First-principles data

CdIn<sub>2</sub>SnO<sub>6</sub> (cadmium indium tin oxide) in P-6m2, No. 187; MACE-MPA-0 (machine-learned potential); mean atomic volume 14.4 Å³ per atom
intermetallic PtPd<sub>3</sub>CuAl<sub>3</sub> in P4mm, No. 99; SevenNet-0 (machine-learned potential) (remark: doubtful: it relaxed to a cell whose proportions differ from the given one's by over 8%); mean atomic volume 14.4 Å³ per atom